Calculated properties

Within optB88-vdW, InPd₆Zr [P4/mmm] is found to have a computed energy band gap of 0.00 eV.

Al₂In₂NAs₃ [Amm2] was studied in hybrid DFT (HSE06), where its enthalpy of formation equals -0.33 eV/atom.